Calculated properties

Calculations on Cs2PtCl2Br2 (Pmm2) with PBEsol yield an ε_s of 5.3. Calculations on Y6InBiO2 (Fm-3m) with LDA yield an E_f of -1.65 eV atom⁻¹. With r2SCAN+D3(BJ)-ATM, we obtain for AuAg2 (C2/m) ((001) biaxial strain, ε = -2.25%) a N(E) within ~0.2 eV of E_F of 0.242 states/eV per atom, an energy difference ΔE with respect to the unstrained lattice of 8.705 meV atom⁻¹ and an average in-plane stress (tensile positive) of -3.969 GPa. Calculations on TiCo2In (Fm-3m) with r2SCAN+rVV10 (remark: doubtful) yield a magnetization M of 0.29 Bohr magnetons per atom. With HSE06, we obtain for Sc6Sn2N (Fm-3m) (remark: doubtful: it includes the strain energy of another functional's geometry) an E_f of -0.88 eV atom⁻¹. With PET-MAD-S 1.6 (machine-learned potential), we obtain for chalcopyrite ZnSnN2 ((001) biaxial strain, ε = +0.5%) an energy difference ΔE with respect to the unstrained lattice of 0.338 meV atom⁻¹ and an average in-plane stress (tensile positive) of 0.798 GPa. Calculations on ordered Sn0.2Si0.8C (I-4m2) with PBEsol yield a CBM effective mass of 0.29 mₑ. Calculations on Ba2P (Fm-3m) with HISS+SOC yield a frequency of the lowest Γ-point optical mode (negative values denote imaginary frequencies) of 80.31 cm-1. With SCAN+rVV10, we obtain for MgY2ScO (P4/mmm) a N(E) within ~0.2 eV of E_F of 0.809 states/eV per atom. Calculations on Ba3Al2MoO9 (P-3m1) (under an applied pressure of 2 GPa) with B3LYP+SOC yield a theoretical smallest direct gap of 3.594 eV. Calculations on AlGaN2 (R3m) with HSE06 yield a theoretical smallest direct gap of 3.908 eV. Calculations on SrAl2Te4 (I422) with PET-OMAD-S (machine-learned potential) yield a V/N of 31.9 Å3/atom. Calculations on Sc3SeO2 (Immm) with HISS+SOC yield a theoretical E_g of 0.00 eV. Calculations on InGa2AlSb4 (I-4) with r2SCAN yield a hole eff. mass (directional harmonic avg.) of 0.097 mₑ. With TPSS, we obtain for LaHf2Al4 (I4/mmm) (using the LaNb2Al4 cell parameters) a N(E) within ~0.2 eV of E_F of 0.906 states/eV per atom. Calculations on Li2SrS2 (P-3m1) with SCAN yield a theoretical E_g of 3.69 eV. With PET-OMAD-S (machine-learned potential), we obtain for LiTiRhGe (F-43m) a V/N of 13.4 Å3/atom. Calculations on Mg3Hf4Zr2N3 (P-1) with HISS yield a V/N of 17.4 Å3/atom. With PBEsol, we obtain for Ba2Ru4Ge2AsP (Amm2) a N(E) within ~0.4 eV of E_F of 0.475 states/eV per atom, a G_Hill of 51.66 GPa, a Hill-averaged Young's modulus of 126.7 GPa, a highest Γ-point phonon frequency of the simulation cell of 394.7 cm-1, a ν (Hill average) of 0.227 and a longitudinal acoustic velocity (polycrystalline average) of 4.348 km/s. Calculations on K3GaP2O8 (C2/m) with r2SCAN yield a theoretical E_g of 5.15 eV. With HSE06, we obtain for Pt3Ni2Au (P4/mmm) (under an applied pressure of 10 GPa) a N(E) within ~0.2 eV of E_F of 0.356 states/eV per atom, a spin polarisation of the electronic states near the Fermi level of -28.13 % and a maximum site-projected spin moment of 1.282 μ_B. With r2SCAN, we obtain for Zn4S2SeTe (Pm) (uniaxial strain ∥ [100]: +0.8%) a V/N of 22.6 Å3/atom. With r2SCAN, we obtain for CuFe2IO6 (R3) (remark: doubtful: two programs disagree under PBEsol) a hole eff. mass (directional harmonic avg.) of 5.977 mₑ. Calculations on SrBaNI (P63mc) with PBEsol yield an ε_s of 21.2.